Simulation summary

compound  functional  remark  calculated optical band gap (Tauc) [eV]  n at 633 nm
amorphous Zn-doped SiO2 (13 cation % Zn)  r²SCAN with HSE06's shift  a learned potential made the glass  5.70  1.499